[r²SCAN] orthorhombic Ti3Co5 (Cmmm): volumetric mass density = 7.23 g cm⁻³, signed distance to the hull of all other phases (positive above) = 28 meV per atom, E_coh per atom = 4.99 eV atom⁻¹, density of states at the Fermi level = 0.45 per eV per atom
[r²SCAN] monoclinic Sr2PtAs2 (C2/m): volumetric mass density = 6.68 g cm⁻³, signed distance to the hull of all other phases (positive above) = 46 meV per atom, E_coh per atom = 4.17 eV atom⁻¹, density of states at the Fermi level = 0.34 per eV per atom
[r²SCAN] monoclinic Sc7C5 (C2/m): volumetric mass density = 3.66 g cm⁻³, signed distance to the hull of all other phases (positive above) = 84 meV per atom, E_coh per atom = 6.06 eV atom⁻¹, density of states at the Fermi level = 0.39 per eV per atom
[r2SCAN+rVV10] LaAg2Sb2 (Cmcm): volumetric mass density = 8.09 g cm⁻³, signed distance to the hull of all other phases (positive above) = 39 meV per atom, E_coh per atom = 3.88 eV atom⁻¹, density of states at the Fermi level = 0.31 per eV per atom